With DFT (r2SCAN), we obtain for L10 ZnPd (remark: not checked against measurements) a square of the intraband plasma energy along the a axis of 40.7 eV² and a ħ²ω_p² (Drude, E ∥ c) of 84.2 eV².